Computed values

rev-vdW-DF2 predicts that a single I dopant replacing a host atom 5.4 Å under the Cu(100) surface has a Δz of I from the topmost clean-surface atoms (positive outward) of -5.24 Å, a distance of I from the ideal lattice position of 0.11 Å, a closest iodine–copper contact distance of 2.64 Å, a Bader charge on I of -0.10 e and a maximum host-atom displacement of 0.26 Å.

HSE06 ΔSCF predicts that an O atom (bonded to 3 Hf at 2.03 to 2.29 Å; 2.2 Å into the amorphous HfO2 from the interface) in a stack of HfO2 on indium-terminated (001) InP (remark: atoms' shifts narrowly missed their lab check; one small model of the interface) has an O 1s core-level shift with respect to the mean binding energy in the a-HfO2 interior of -0.18 eV.

r²SCAN predicts that wurtzite AlN with 16.7% In on the cation sublattice ((0001) film at 0% biaxial strain, one quasi-random Al40In8N48 cell, single domain) (remark: not checked against measurements) has an e33 piezoelectric coefficient of 1.32 C/m², an e31 piezoelectric coefficient of -0.57 C/m², an e15 piezoelectric coefficient of -0.34 C/m² and an e31,eff of a substrate-clamped thin film of -0.95 C/m².

CCSD(T)//ωB97X-D3(BJ) gives the removal of one bromine atom from an isolated PtBr3 molecule to leave PtBr2 (remark: not checked against measurements) a bond strength (BDE, 0 K) of 1.52 eV.

r²SCAN+rVV10 gives a free-standing (100) film of 9 cation layers cut from rock salt (Fm-3m) MgO (bare) (remark: the same calculation in HSE06 missed its lab check; the k-mesh can miss a band edge) a depth of the bulk valence band maximum below the average of the two surface vacuum levels of 5.47 eV.

RPBE//rev-vdW-DF2 gives CO2* -> CO* + O* on IrSi(011) with Si termination, in the b < a < c setting an activation barrier relative to the adsorbed reactant of 0.58 eV and an apparent activation energy relative to the gas-phase reactant of 0.28 eV.

RPBE on rescaled r²SCAN geometries gives one H atom captured by the N monovacancy in Ta2N (P-31m, no. 162) (the lowest of the inequivalent N sites) (remark: not checked against measurements) a log₁₀ c_v for 50% H trapping at 100 °C (c_v in vacancies per host atom) of -9.0, a log₁₀ c_v for 50% H trapping at 400 °C (c_v in vacancies per host atom) of -5.2 and a log₁₀ c_v for 50% H trapping at 800 °C (c_v in vacancies per host atom) of -3.4.

scalar-relativistic LDA gives the Li + Nb system (two neutral atoms in free space) (lowest electronic state found, relative to the separate atoms) (remark: not checked against measurements) a V(r = 0.1 Å) of 8463.4 eV, a V(r = 0.125 Å) of 5847.3 eV, a V(r = 0.15 Å) of 4229.3 eV, a V(r = 0.2 Å) of 2457.9 eV, a V(r = 0.25 Å) of 1590.3 eV and a V(r = 0.3 Å) of 1097.6 eV.